At the r²SCAN+rVV10 level, Mg at the CSL interface of Cu(111) with two graphene layers (0.66 nm² per solute atom, 12:13 coincidence of surface unit cells, 16.1° in-plane rotation, strain in graphene of -1.5% and -1.5%) (remark: not checked against measurements; an idealized interface, with no sites tried inside the graphene) shows a fracture-surface segregation energy of a solute in Cu, from a bulk substitutional site to the Cu fracture surface, negative if bound of -0.69 eV.
At the ωB97M-V/C-PCM//B3LYP-D4 level, the aqueous-phase reaction between HF and Si(GeH3)3(OSiH3) forming SiF(GeH3)2(OSiH3) and GeH4 (solutes in molecular (undissociated) form, 1 M in pure water, implicit solvation only) (remark: checked against only a few measurements) shows a reaction Gibbs energy ΔrG at 25 °C of -119.3 kJ/mol.